DFT results

| formula | space group | case | method | remark | result | measured |
|---|---|---|---|---|---|---|
| FeLaBaSbO$_{6}$ | Cm | - | SevenNet-0 (machine-learned potential) | without LO-TO splitting | highest optical phonon frequency at Γ 662 cm-1 | - |
| MgCdHg4S6 | Cm | +1.6% uniaxial strain along [100] | PET-OMat-S (machine-learned potential) | - | cell volume per atom 26.3 Å^3/atom | - |
| TaLi$_{7}$O$_{6}$ | R3 | ε$_{biax}$ = +1% in the (10$\bar{1}$0) plane | LDA | - | calculated energy band gap 4.42 eV | - |
| orthorhombic SnSe | Pnma | [010], [001] shear strain component = +2.25% | LDA | - | calculated direct band gap 0.839 eV | unstrained SnSe (orthorhombic, Pnma): smallest direct gap 1.2 eV (300 K) |
| Co6LiZnGa4 | I4/mmm | +1% biaxial strain in the (100) plane, other dimensions held | LDA | - | average DOS within approximately ±0.4 eV of the Fermi level 0.989 states/eV per atom | - |
| ordered MoTe$_{1.75}$Se$_{0.25}$ | Cm | - | r²SCAN+rVV10 | - | cell volume per atom 25.2 Å^3/atom | - |
| Au$_{2}$MoNb$_{2}$ | I4/mmm | - | PET-MAD-S 1.6 (machine-learned potential) | - | bulk modulus 166 GPa | - |
| Sn$_{2}$ZnMgP$_{4}$O$_{16}$ | C2/m | - | MACE-MPA-0 (machine-learned potential) | - | cell volume per atom 12.2 Å^3/atom | - |
| Ga$_{3}$In$_{3}$P$_{2}$As$_{4}$ | P3m1 | - | LDA | - | enthalpy of formation -0.24 eV/atom | - |
| Sn$_{3}$Cd$_{5}$ | P4/mmm | - | rev-vdW-DF2 | - | average DOS within approximately ±0.2 eV of the Fermi level 0.394 states/eV per atom | - |
| PoSbBr | P3m1 | - | HSE06+D3(BJ) | - | calculated direct band gap 0.513 eV; harmonic mean of the directional hole effective masses 0.139 m₀ | - |
| Cr$_{2}$YSi$_{2}$ | I4/mmm | - | mBEEF | - | net magnetization 0.00 μB/atom | - |
| EuFCl | P4/nmm | +2% axial strain in the [001] direction | PBEsol+D3(BJ) | - | net magnetization 2.33 μB/atom | - |
| AlCu$_{2}$Ti | P4/mmm | - | r2SCAN | - | crystal density 6.186 g/cm^3; nearest-neighbor distance averaged over all atoms 2.570 Å; unit-cell edge length a 2.873 Å; lattice parameter c 6.566 Å; mean distance between the titanium site and the 12 closest atoms 2.759 Å | - |
| Ir$_{2}$Cd$_{2}$RbKCl$_{12}$ | C2 | - | r2SCAN | doubtful | m$_{e}$* 4.28 m₀ | - |
| Mo3Ag | Pm-3n | - | PET-OMAD-S (machine-learned potential) | - | v$_{L}$ (polycrystal) 5.638 km s⁻¹; isotropic aggregate V$_{S}$ 2.661 km s⁻¹; Debye characteristic temperature from elastic data 358.1 K | - |
| Ga$_{8}$NAs$_{4}$Sb$_{3}$ | R3m | - | PBEsol | - | calculated energy band gap 0.00 eV | - |
| BaAsBS4 | C2/m | - | r2SCAN | - | enthalpy of formation -1.03 eV/atom | - |
| AsTlF$_{6}$ | R$\bar{3}$ | - | PBEsol | - | m$_{e}$* 0.48 m₀ | - |
| BiAuAs | P2$_{1}$3 | - | HSE06 | without LO-TO splitting | highest optical phonon frequency at Γ 180 cm-1 | - |
| Cu$_{3}$PdMg$_{4}$ | P4/mmm | - | PBEsol | - | average DOS within approximately ±0.2 eV of the Fermi level 0.314 states/eV per atom | - |
| Zn$_{12}$Mn | Im$\bar{3}$ | fixed MnAl$_{12}$ cell | LDA | - | average DOS within approximately ±0.4 eV of the Fermi level 0.437 states/eV per atom; spin polarisation in the vicinity of the Fermi level -10.06 %; largest single-site spin moment (m$_{max}$) 2.695 μ_B | - |
| Sr$_{2}$SiO$_{4}$ | I4/mmm | - | MACE-MPA-0 (machine-learned potential) | without LO-TO splitting | highest optical phonon frequency at Γ 579 cm-1 | - |
| TiGa7 | Fm-3m | +1% biaxial strain in the (001) plane, other dimensions held | MS-B86bl | - | average DOS within approximately ±0.2 eV of the Fermi level 0.525 states/eV per atom | - |